Calculations on an O atom (bonded to 1 Ga and 3 Zn at 1.86 to 2.05 Å) in InGaZnO4 (amorphous, low density, 4.75 g/cm³) (quenched sample no. 2, free of defects) with HSE06 on r2SCAN geometries (remark: such values missed their lab check; a learned potential made the glass) yield a quadrupole coupling C_Q of ¹⁷O of 1.79 MHz.